Simulation summary

formula & case & method & remark & result \\
\hline
hafnon (HfSiO4) & Al on the Si site next to P on the Si site, spin-1/2 center with charge -1 and roughly C1 symmetry & PBEsol on HSE06 geometries & this charge is never the stable one & combined contribution of all aluminum atoms to the net spin magnetisation 0.00 electrons; combined contribution of all hafnium atoms to the net spin magnetisation 0.07 electrons; combined contribution of all oxygen atoms to the net spin magnetisation 0.48 electrons; combined contribution of all phosphorus atoms to the net spin magnetisation 0.44 electrons; combined contribution of all silicon atoms to the net spin magnetisation 0.01 electrons \\
lone Pd ad-atom on Rh(100) & - & transition-state theory on PBEsol with r2SCAN+rVV10's prefactor & the same calculation in r2SCAN+rVV10 missed its lab check on barriers & surface-diffusion hop rate per path, lowest-barrier direction, 25 °C 0.030 s⁻¹; surface-diffusion hop rate per path, lowest-barrier direction, 100 °C 19 s⁻¹; surface-diffusion hop rate per path, lowest-barrier direction, 250 °C 30000 s⁻¹; surface-diffusion hop rate per path, lowest-barrier direction, 400 °C 1.8e+06 s⁻¹ \\